1. MgRh3In2 intermetallic (P-3m1): DFT-r2SCAN resistivity times mean free path along worst axis 31.6 ×10⁻¹⁶ Ω m²
2. TiTaSbO6 (P-1): DFT-r2SCAN gap slope with pressure 12.1 meV/GPa, computed gap slope with log volume -1.39 eV, computed least direct gap slope with log volume -1.77 eV, hydrostatic bulk modulus 115 GPa
3. MoSAt (F-43m): r2SCAN+rVV10 mean Bader charge (Mo) 1.04 e, mean Bader charge (S) -0.75 e, mean Bader charge (At) -0.29 e
4. YFe4Ge6 (I-42m): DFT-r2SCAN log moment slope with log volume 4.73, hydrostatic bulk modulus 111 GPa
5. TiRhPdGa intermetallic (F-43m): DFT-r2SCAN (remark: elastically unstable) elastic constant (C11) 166 GPa, elastic constant (C12) 206 GPa, elastic constant (C44) 77.4 GPa
6. CeCm5N6 (C2/m): DFT-r2SCAN electrons per atom (filled shells, Ce 5d) 1.7, band centre from the Fermi level (filled shells, Ce 5d) -3.06 eV, electrons per atom (filled shells, Ce 4f) 0.9, band centre from the Fermi level (filled shells, Ce 4f) -1.65 eV, electrons per atom (filled shells, Cm 6d) 1.5, band centre from the Fermi level (filled shells, Cm 6d) -2.92 eV
7. Sc2Pd3Pt3 intermetallic (Pmmm): DFT-r2SCAN elastic constant (C44) 101 GPa, elastic constant (C55) 99.0 GPa, elastic constant (C66) 106 GPa
8. Ca3Zn2Ga intermetallic (P4/mmm): DFT-r2SCAN nearest neighbours (Ca–Zn) 3.15 Å, nearest neighbours (Ca–Ga) 3.16 Å